Calculated properties

When Pb4CdS3Se2 (space group I4mm) is calculated with optB88-vdW (remark: doubtful: the gap is so narrow that the bands may be inverted), the electron effective mass m* is 0.20 mₑ. When magnesium cadmium beryllium telluride (Mg2Cd2BeTe5) (space group R3m) is calculated with DFT-PBEsol, the volume per atom is 31.4 Å3/atom. We ran MACE-MPA-0 (machine-learned potential) on the Sc-Ni-Zn compound ScNiZn4 (space group P-6m2) and found that its volume per atom is 15.1 Å3/atom. We ran DFT-r2SCAN on the Y-Rh compound YRh (space group P6_3/mmc) and found that its (ρλ)_ab is 20.40 10⁻¹⁶ Ω m² and its ρλ product along [001] is 18.57 10⁻¹⁶ Ω m². We ran DFT-HSE06 on Pb4Mg2S3Se3 (space group C2/m) and found that its formation energy from the elements is -0.83 eV atom⁻¹. When GeSn10C (space group P3m1) is calculated with r2SCAN+SOC, the electronic density of states near the Fermi level (within about 0.4 eV) is 0.161 states/eV per atom. We ran optB88-vdW on calcium indium silicide (CaIn2Si2) (space group P-3m1) and found that its volume per atom is 24.6 Å3/atom. We ran rVV10 on lithium scandium iodide (LiScI4) (space group P2/m) and found that its volume per atom is 34.3 Å3/atom. We ran DFT-HSE06 on B3As2Sb (space group Imm2) (under uniaxial strain of +1.5% in the [010] direction) and found that its computed direct band gap is 1.956 eV. When the W-Rh compound W3Rh (space group Pm-3n) is calculated with HSE03+SOC, the volume per atom is 15.3 Å3/atom. We ran HSE06+BSE on Ba2ZrSnO6 (space group Fm-3m) (remark: doubtful: the k-points may have missed a band edge, or a crossing of bands) and found that its binding energy of the lowest zero-momentum exciton is 0.651 eV. When MoB3 (molybdenum triboride) (space group R-3m) is calculated with DFT-HSE06 (remark: without LO-TO splitting), the top zone-centre optical mode is 984 cm^-1. When GaAl3N3P (space group Amm2) (at 6 GPa) is calculated with HSE12s, the volume per atom is 12.2 Å3/atom. We ran WC on Sn5Ge2Si3 (space group Imm2) ((100) in-plane biaxial strain of -0.8%) and found that its electronic density of states near the Fermi level (within about 0.2 eV) is 0.111 states/eV per atom. We ran DFT-r2SCAN on CaRu2GeAs (space group I4mm) and found that its ρph(300 K) in the ab plane is 35.09 μΩ-cm, its ρph(300 K) along c is 24.06 μΩ-cm, its total EPC strength λ is 0.377 and its electron mean free path λ (300 K) is 5.874 nm. When Bi2Te3-type diindium tritelluride (under uniaxial strain of -1.2% in the [0001] direction) is calculated with r2SCAN-L, the electronic density of states near the Fermi level (within about 0.2 eV) is 0.240 states/eV per atom. We ran DFT-r2SCAN on InGa3BAs5 (space group R3m) and found that its lowest q = 0 optical phonon frequency ν_opt (minus sign if imaginary) is 39.59 cm^-1. When Pt3SeS3Te2 (space group P3m1) ((0001) in-plane biaxial strain of -2.4%) is calculated with HSE06+D3(BJ) (remark: doubtful: it relaxed to a cell whose proportions differ from the given one's by over 8%), the volume per atom is 18.7 Å3/atom. We ran SOGGA on the Ti-Rh-Ga compound TiRh2Ga (space group P4/mmm) and found that its formation energy from the elements is -0.78 eV atom⁻¹. We ran BEEF-vdW on yttrium scandium silver germanide (YScAg2Ge2) (space group P3m1) and found that its volume per atom is 20.5 Å3/atom. We ran DFT-PBEsol on lanthanum lutetium scandium oxide (La4Lu3ScO12) (space group P-1) and found that its volume per atom is 14.1 Å3/atom. We ran HSE03+SOC on La3SbBi2 (space group P-3m1) and found that its volume per atom is 35.8 Å3/atom. We ran LAK on the Ag-Au-In compound Ag2AuIn (space group F-43m) (remark: doubtful: it includes the strain energy of another functional's geometry) and found that its formation energy from the elements is -0.05 eV atom⁻¹. When potassium scandium niobium oxide (KSc2NbO6) (space group R3) is calculated with DFT-r2SCAN, the computed energy band gap is 3.91 eV.